the gas-phase reaction MoO2Br2 + B(OH)(OSiH3)2 → MoO(OB(OSiH3)2)(OH)Br2, second reactant: a molecular model of boron's hydroxyl; surface modeled: silica by PW6B95-D3(BJ)//ωB97X-D3(BJ) (remark: not checked against measurements) => reaction enthalpy ΔH_r (298 K) -5.7 kJ mol⁻¹
the gas-phase silylation Zn(C2H5)2 + SiH2Cl2 → Zn(SiHCl2)(C2H5) + C2H6 by PBE0-D3(BJ)//ωB97X-D3(BJ) (remark: not checked against measurements) => reaction enthalpy ΔH_r (298 K) -57.3 kJ mol⁻¹
gas-phase reaction VEt4 + NH3 → VEt3(NH2) + C2H6 by r2SCAN-D4//PBE0-D3(BJ) (remark: not checked against measurements) => ΔrH(298 K) -112.8 kJ mol⁻¹
gas-phase reaction OCHNCO → NCHO + CO by CCSD(T)//PBE0-D3(BJ) (remark: not checked against measurements) => heat of reaction, ΔH, at 298 K 340.7 kJ mol⁻¹
the gas-phase protolysis MoCl5 + HCOOH → Mo(HCOO)Cl4 + HCl by CCSD(T)//ωB97X-D3(BJ) (ωB97X-V for some structures) (remark: the same calculation in ωB97M-V missed its lab check on transition metals' reaction enthalpies) => reaction enthalpy ΔH_r (298 K) -16.9 kJ mol⁻¹
gas-phase reaction Hf(CH3O)3Cp + C6H5OH → Hf(OC6H5)(CH3O)3 + CpH, second reactant: a molecular model of a phenolic hydroxyl; surface modeled: an oxidised carbon mask, or a resist by PBE0-D3(BJ)//ωB97X-D3(BJ) (remark: not checked against measurements) => reaction enthalpy ΔH_r (298 K) 4.2 kJ mol⁻¹
gas-phase reaction InMe2Cl + H2O → InMeCl(OH) + CH4 by ωB97M(2)//PBE0-D3(BJ) (remark: not checked against measurements) => ΔrH(298 K) -53.7 kJ mol⁻¹
gas-phase reaction Al(N(CH3)2)2(CH3O) → AlH(N(CH3)2)(CH3O) + CH3NCH2 by optB88-vdW//PBE0-D3(BJ) (remark: not checked against measurements) => heat of reaction, ΔH, at 298 K 149.2 kJ mol⁻¹
gas-phase reaction Ir(allyl)(C2H4)2 + NH3 → Ir(NH2)(C2H4)2 + propene by PBE0-D3(BJ) (remark: not checked against measurements) => ΔrH(298 K) 109.3 kJ mol⁻¹, reaction entropy change at 298 K, 1 bar 45 J/(mol K)
gas-phase reaction CH3N(CH3)CHO → CH3N(CH3)CO + H by r2SCAN-D4//PBE0-D3(BJ) (remark: not checked against measurements) => heat of reaction, ΔH, at 298 K 378.7 kJ mol⁻¹
vapor-phase conversion of NbCl₅ and SiH₂I₂ into NbCl₄I and SiH₂ClI by exchange of ligands by CCSD(T)//ωB97X-D3(BJ) (remark: not checked against measurements) => reaction enthalpy ΔH_r (298 K) -11.8 kJ mol⁻¹
gas-phase reaction cyclo[C(CH3)(SiH3)CHCHCHCH] → MeCp + SiH3 by CCSD(T)//PBE0-D3(BJ) => heat of reaction, ΔH, at 298 K 279.0 kJ mol⁻¹
the gas-phase reaction GeMe3(NHtBu) → GeMe3(NH2) + Me2C=CH2 by ωB97M-V//PBE0-D3(BJ) (remark: not checked against measurements) => ΔrH(298 K) 61.7 kJ mol⁻¹, G(products) − G(reactants) at 298 K and 1 bar 5 kJ mol⁻¹, G(products) − G(reactants) at 500 K and 1 bar -35 kJ mol⁻¹, G(products) − G(reactants) at 700 K and 1 bar -75 kJ mol⁻¹
vapor-phase conversion of TaF₅ and Al(CH₃)₃ into Ta(CH₃)F₄ and Al(CH₃)₂F by exchange of ligands by PW6B95-D3(BJ)//ωB97X-D3(BJ) (remark: not checked against measurements) => reaction enthalpy ΔH_r (298 K) -38.7 kJ mol⁻¹
the gas-phase reaction AsH2(nPr) → AsH + C3H8 by CCSD(T)//PBE0-D3(BJ) (remark: not checked against measurements) => ΔrH(298 K) 122.3 kJ mol⁻¹
gas-phase reaction CH3CH2OH + Si(OCH3)(OSiH3)3 → CH3OH + Si(OSiH3)3(OCH2CH3), second reactant: a molecular model of a methoxy group; surface modeled: silica by ωB97M-V//ωB97X-D3(BJ) (remark: not checked against measurements) => reaction enthalpy ΔH_r (298 K) -1.9 kJ mol⁻¹, Gibbs free energy of the products relative to the reactants at 100 °C and 1 bar 5.6 kJ mol⁻¹, Gibbs free energy of the products relative to the reactants at 200 °C and 1 bar 7.6 kJ mol⁻¹, Gibbs free energy of the products relative to the reactants at 300 °C and 1 bar 9.6 kJ mol⁻¹, Gibbs free energy of the products relative to the reactants at 400 °C and 1 bar 11.7 kJ mol⁻¹
the gas-phase reaction BMe2(OEt) → BHMe2 + MeCHO by ωB97M(2)//PBE0-D3(BJ) (remark: not checked against measurements) => ΔrH(298 K) 207.7 kJ mol⁻¹
gas-phase reaction Al(CH3CH(CH3)O)Cl2 → Al(CH3CH(CH3)O)Cl + Cl by ωB97M-V//PBE0-D3(BJ) (remark: not checked against measurements) => heat of reaction, ΔH, at 298 K 498.4 kJ mol⁻¹
gas-phase reaction RhHF2 → RhF + HF by r2SCAN-D4//PBE0-D3(BJ) (remark: not checked against measurements; spin-orbit coupling is treated only roughly; the program warned about an electronic state) => ΔrH(298 K) 133.4 kJ mol⁻¹
oxidative addition (OA) of gaseous CH₄ to gaseous Ir(acac)(CO)₂ giving gaseous IrH(acac)(CH₃)(CO)₂, acac: acetylacetonate by PW6B95-D3(BJ)//ωB97X-D3(BJ) (remark: the same calculation in ωB97M-V missed its lab check on transition metals' reaction enthalpies; a species has a lower, rearranged form) => reaction enthalpy ΔH_r (298 K) 71.2 kJ mol⁻¹
gas-phase reaction Ru(cymene)(tmm) → Ru(tmm) + cymene, cymene: p-cymene, tmm: trimethylenemethane by ωB97M-V//PBE0-D3(BJ) (remark: not checked against measurements; unsure, as CCSD(T) disagrees) => heat of reaction, ΔH, at 298 K 295.0 kJ mol⁻¹
vapor-phase conversion of SiCl₄ and Al(C₂H₅)₃ into SiCl₃CH₂CH₃ and Al(C₂H₅)₂Cl by exchange of ligands by CCSD(T)//ωB97X-D3(BJ) (remark: not checked against measurements) => reaction enthalpy ΔH_r (298 K) -116.5 kJ mol⁻¹
gas-phase reaction GeMe3(OEt) → GeHMe3 + MeCHO by r2SCAN-D4//PBE0-D3(BJ) (remark: not checked against measurements) => ΔrH(298 K) 105.7 kJ mol⁻¹
gas-phase reaction Zn(OMe)2 → ZnH(OMe) + HCHO by ωB97M(2)//PBE0-D3(BJ) (remark: not checked against measurements) => ΔrH(298 K) 98.2 kJ mol⁻¹